compound, symmetry, theory, result
In2 Pt1 Sr2, C2/m, r²SCAN, stiffness matrix element C11 56.6 GPa; stiffness matrix element C12 34.2 GPa; stiffness matrix element C13 26.7 GPa; stiffness matrix element C22 56.5 GPa; stiffness matrix element C23 41.8 GPa; stiffness matrix element C33 77.1 GPa
Cs1 S4 Si1 Y1, P2_1, r²SCAN+rVV10, NN Si–S separation 2.10 Å; NN Y–S separation 2.76 Å; NN Cs–S separation 3.43 Å
Ac1 B4 Cr3 O12, R32, r²SCAN+U, V/N 10.2 Å³/atom
Fe1 In2 O8 Pu1, Cmmm, r²SCAN+U, magnitude of the spin contribution to the iron magnetic moment in the presence of SOC 3.89 Bohr magnetons; magnitude of the spin contribution to the plutonium magnetic moment in the presence of SOC 1.19 Bohr magnetons